Calculated properties

H interstitial in the interfacial region of amorphous SiO2 on the (-201) surface of β-Ga2O3 (5.2 Å into the β-Ga2O3 from interface 2, bonded to 1 O at charge +1, bonded to 2 Ga at charge -1) was studied in HSE06 (remark: one site in one model; one charge is only metastable; the H stays a proton, with its electrons on the stack's own atoms; its depth differs with its charge; this method missed its lab check; includes rebonding), where its vertical level above valence band of β-Ga2O3 (charge 0 to +1) equals 3.22 eV, its relaxation energy after the vertical transition (charge 0 to +1) equals 1.48 eV and its mass-weighted displacement ΔQ between the charge states (+1/0) equals 5.1 amu^½ Å.